Simulation summary

Q: What does r2SCAN molecular dynamics give for one impact of a neutral 25 eV Ne atom on rearranged configuration of F- and NH-bearing amorphous Si3N4 (0° incidence, line of flight 1.77 Å from H located 0.7 Å above the top and 1.30 Å from N located at the top, surface temperature 0 K, depths relative to the host's highest atom, below positive) (remark: one trajectory, not a mean; a learned potential made the glass)?
A: The kinetic energy of the slab (at 26.5 fs) is 8.54 eV, the kinetic energy of the slab (at 36.4 fs) is 8.32 eV, the kinetic energy of the slab (at 53.6 fs) is 6.30 eV, the kinetic energy of the slab (at 70.6 fs) is 8.51 eV, the kinetic energy of the slab (at 88.8 fs) is 9.92 eV and the kinetic energy of the slab (at 106.4 fs) is 8.65 eV.

Task: estimate the r2SCAN molecular dynamics result for one impact of a neutral 25 eV Ne atom on Br-terminated Si(100)-(2×1) (one Br per dimer atom) (normal incidence, aimed 0.1 Å from the highest Si atom, on a line passing 0.77 Å from an Br 2.1 Å above the top and 0.10 Å from an Si at the top, slab at 0 K, depths below the host's highest atom, negative above it) (remark: one trajectory, not a mean).
Answer: kinetic energy of the slab (at 112.1 fs) 7.04 eV and kinetic energy of the slab (at 490.1 fs) 3.86 eV